First-principles data

Compound & Symmetry & System & Theory & Remark & Result \\
\hline
near-interface oxygen vacancy in a-HfO2/a-In2O3 & - & 6.5 Å into the amorphous In2O3 from interface 1, total charge +1, reaction: H in the O vacancy → the vacancy + H on a nearby anion & HISS + transition-state theory with a kT/h prefactor & one path at one site in one model; not checked against measurements & log10 of the zero-point-corrected forward rate per second (at 125 °C) -13.8; log10 of the zero-point-corrected forward rate per second (at 400 °C) -2.6; log10 of the zero-point-corrected reverse rate per second (at 125 °C) -1.3; log10 of the zero-point-corrected reverse rate per second (at 400 °C) 4.7 \\
polar Pca2₁ phase of ZrO2 with 6.25 cat.% Si and 6.25 cat.% Ce & - & fully relaxed Zr28Si2Ce2O64 supercell, one special quasi-random structure & r²SCAN+rVV10 & - & density 5.960 g/cm³; effective polar phonon frequency 287 cm-1 \\
isolated slab with 7 metal-atom layers built from bulk ferroelectric Pca21 HfO2 in the (010) orientation & - & c as the polar axis, unpassivated & one-shot HSE06 on r²SCAN+rVV10 orbitals and geometries & this method missed its lab check; the k-mesh can miss a band edge & ionisation energy (from the bulk band edge, face with the higher vacuum level) 8.57 eV; ionisation energy (from the bulk band edge, face with the lower vacuum level) 8.35 eV \\
Rh_6/c-TaN(100) (clean surface, distorted cubic substrate) & - & without surface reaction & GGA-PBEsol & the same calculation in r2SCAN+rVV10 missed its lab check; rests on an intact structure that is metastable against reacting with the surface; a soft, vacancy-free slab, unlike the real crystal & energy of the heaped or upright form less the flat-lying form 0.22 eV \\
Al & Fm-3m, no. 225 & Mn on a lattice site (Mn_Al) & RPBE & the same calculation in PBEsol missed its lab check & isotropic principal value of the elastic dipole (positive if it expands the crystal) -3.8 eV \\
bare (110)-oriented tantalum surface & - & ordered monolayer of the carboxylic acid C19H38O2 (R-COOH → RCOO* + ½ H2, R = octadecyl), packing density 5.21 molecules/nm², 2 per supercell & r²SCAN+rVV10 on rev-vdW-DF2 geometries & not checked against measurements & work function of the uncoated surface 5.02 eV \\
HfF4/(2×1)-O/Mo(110) with half a monolayer of threefold-site O & - & coverage 0.89 × 10¹⁴ cm⁻², molecular state & rev-vdW-DF2 & - & shortest bond from adsorbate Hf to surface O 2.27 Å \\
the gas-phase dissociative electron attachment e⁻ + ZrCp2Me2 → ZrCp2Me⁻ + CH3 & - & - & ωB97M-V//ωB97X-D3(BJ) & not checked against measurements; a ground state's spin is unsure & thermochemical threshold energy at 0 K 2.46 eV \\
Ni-Al compound NiAl & Pm-3m, no. 221 & under uniaxial tension along [111], all other stress components relaxed & r²SCAN & past the first instability in r2SCAN & volume change (at 30% tensile strain) 15.6 % \\
gas-phase dissociative electron attachment e⁻ + ScHEt2 → ScEt2 + H⁻ & - & - & CCSD(T)//ωB97X-D3(BJ) & not checked against measurements & thermochemical threshold energy at 0 K 2.63 eV \\
Si(100)-(2×1), with one H on each dimer atom, then modified (added HCl: 0.8 per nm²) & - & recoil ejection of SiH2 from the surface, kick along the outward normal to the group SiH2 as a whole, which has 2 Si-Si bonds to the surface and whose Si lies 1.78 Å below the highest atom, 1.18 nm² cell at 0 K, one trajectory after a recoil of 6.438 eV & r²SCAN molecular dynamics & - & magnetic moment within the SiH2's atomic spheres (at 220.36 fs) 0.00 μB \\
zinc impurity at the (11-22)[1-100] symmetric tilt boundary in hexagonal close-packed ruthenium & - & solute coverage of one atom per 0.95 nm² & r²SCAN & this method missed its lab check & segregation energy from a substitutional site in bulk Ru (negative if bound) (most stable site) -0.36 eV \\
Al(CH3)3 adsorbed on Al-terminated θ-CuAl2(001) precovered with 1.6 acac per nm² & - & 1.83 nm² cell, acac: acetylacetonate & RPBE//rev-vdW-DF2 & the same calculation in rev-vdW-DF2 missed its lab check on clean surfaces; the surface itself rearranges; the clean surface's cell may differ in width; it binds differently on the clean surface & change in adsorption energy from the clean surface (positive if weaker) 0.28 eV \\
a-InGaZnO4 model prepared by cooling at 3 K/ps & - & In atom (with a share of the trapped electrons; neighbours O at 2.10, 2.10, 2.14, 2.29 and 2.32 Å; nearest metal Ga at 2.99 Å; 2.0 Å from the defect) at an O vacancy (charge 0; the missing O was bonded to 3 In and 1 Zn; nearest metals In at 1.4 Å, In at 2.0 Å, In at 2.7 Å, Zn at 2.7 Å and Ga at 3.1 Å) & r²SCAN & a learned potential made the glass; it may ionize in a larger cell & gain of s electrons in the atom's sphere (relative to the same atom without the defect) 0.05 \\
GaN (gallium nitride) & F-43m, no. 216 & Cu interstitial at the (111) ISF, in the q = +1 charge state & r²SCAN & - & Bader charge of Cu (on the lowest site in the fault) 0.46 e; distance from Cu to its nearest atom (on the lowest site in the fault) 1.984 Å; Bader charge of Cu (far from the fault) 0.45 e; distance from Cu to its nearest atom (far from the fault) 2.011 Å \\
bare C54-TiSi2(001) & - & N atom (bonded to 3 H, and to Ti of the surface) of intact adsorbed NH3, coverage 0.64 per nm² & r²SCAN+rVV10 & the thin slab distorts; the surface is metastable, as it has a lower form & shortest bond length N-H 1.01 Å; longest bond length N-H 1.02 Å; bond length N-Ti (to the surface) 2.24 Å; height above the adsorbate-free surface's top heavy atom 2.3 Å \\